Formula  Case  Theory  Remark  Result
bilayer of a-HfO₂ on top of a-InGa₃Zn₂O₈  Ga atom (bonded to 5 O at 1.84 to 2.08 Å; 2.5 Å from the defect's centre; 5.7 Å into the amorphous InGa3Zn2O8 from the other interface) at an O vacancy with added 2 H (charge +4; 6.2 Å into the amorphous InGa3Zn2O8 from the interface) in a stack  PBEsol ΔSCF on HSE06 geometries  atoms' shifts narrowly missed their lab check; one small model of the interface; includes a wider rearrangement of the stack; atoms move off their sites; the passivant doesn't stay bonded at the defect  Ga 2p BE shift (reference: mean peak position inside the amorphous InGa₃Zn₂O₈, defect absent) 0.48 eV; Ga 2p initial-state shift with respect to the average binding energy in the interior of the amorphous InGa₃Zn₂O₈ without the defect 0.48 eV; total minus initial-state Ga 2p BE shift, both measured from the mean line inside the amorphous InGa₃Zn₂O₈ with the defect absent 0.00 eV
clean (111) surface of rhodium  band of the antisymmetric deformation of CH3 bonded to two Rh (the lower in wavenumber of 2 such; one mode per cell) at the reacting site after the step OMe* → O* + CH3* (earlier: OMe is adsorbed alone), supercell cross-section 1.0 nm²  rev-vdW-DF2  such values missed their lab check in r2SCAN+rVV10; the product may have lower forms  harmonic frequency 1223 cm⁻¹